First-principles data

4H-SiC in P63mc, Zn on Si's site, 4H polytype, hexagonal (h) Si site, neutral, 2 unpaired electrons, 1e20 defects/cm³, averaged over directions by HSE06 (partly with r2SCAN force constants) + T-matrix and Boltzmann transport (remark: the same calculation in r2SCAN missed its lab check; leaves out scattering by the defect's spin or reorientation; rough, as its electronic state depends on the k-points) => kL (T = 200 K) 272 W m-1 K-1, kL (T = 400 K) 127 W m-1 K-1, kL (T = 600 K) 88.6 W m-1 K-1
cubic C in Fd-3m, substitutional K dopant, q = +1, S = 2/2, without phonon–carrier scattering, n_def = 1×10²⁰ cm⁻³ by r2SCAN + T-matrix and Boltzmann transport (remark: this method missed its lab check on dopants that give free carriers; leaves out scattering by the defect's spin or reorientation) => kL (T = 200 K) 1020 W m-1 K-1, kL (T = 400 K) 451 W m-1 K-1, kL (T = 600 K) 380 W m-1 K-1
zinc blende GaAs in F-43m, Zr substituting for Ga, 1E20 defects/cc, defect charge +1, free-carrier scattering off by PBEsol (partly with r2SCAN force constants) + T-matrix and Boltzmann transport (remark: the same calculation in r2SCAN missed its lab check on dopants that give free carriers; the defect's scattering is probably a little low; from a small supercell, whose images affect the defect strongly) => kL (T = 200 K) 26.6 W m-1 K-1, kL (T = 400 K) 15.2 W m-1 K-1, kL (T = 600 K) 10.6 W m-1 K-1
ZnInGaO4 in R3m, Sb on Ga's site, ordered model, charge +2, no free-carrier scattering, 1e20 defects/cm³, averaged over directions by HSE06 (partly with r2SCAN force constants) + T-matrix and Boltzmann transport (remark: the same calculation in r2SCAN missed its lab check on dopants that give free carriers; the defect's scattering is probably a little low; the real, disordered material conducts heat much less well) => kL (T = 200 K) 37.2 W m-1 K-1, kL (T = 400 K) 16.2 W m-1 K-1, kL (T = 600 K) 10.4 W m-1 K-1
c-BP, Al substituting for B, defect conc. 1E20/cm³, charge 0 by r2SCAN + T-matrix and Boltzmann transport (remark: this method missed its lab check) => kL (T = 200 K) 387 W m-1 K-1, kL (T = 400 K) 169 W m-1 K-1, kL (T = 600 K) 116 W m-1 K-1
wurtzite AlN in P6_3mc, aluminum vacancies, direction-averaged, q = -3, n_def = 1e20 cm⁻³, carrier-phonon scattering not included by PBEsol (partly with r2SCAN force constants) + T-matrix and Boltzmann transport (remark: the same calculation in r2SCAN missed its lab check on dopants that give free carriers; the defect's scattering is probably a little low; a lower structure may have been missed; this charge state may not be the stable one; rough, as a distortion around the defect is nearly unstable) => kL (T = 200 K) 168 W m-1 K-1, kL (T = 400 K) 96.9 W m-1 K-1, kL (T = 600 K) 70.7 W m-1 K-1